First-principles data

compound, case, functional, ionisation energy [eV]
AsSbSeTe2, free-standing 2D crystal, LAK, 5.0
AlCl3, "sheet, +2% biaxial strain in its plane", LDA, 8.1